Computed values

Sr2N (space group R-3m), (11-20) surface, 7.6 Å film by r²SCAN+D3(BJ) => E_vac − E_CBM 1.95 eV
AlBN2, sheet by LAK => ionization potential 5.54 eV
(010)-oriented Pb5S4Se surface (space group C2/m), 8.6-Å-thick slab by RPBE => E_vac − E_CBM 3.15 eV
Sb4Se3Te3 (space group Pm) by LDA => calculated smallest valence-to-conduction band gap at the same k-point 0.603 eV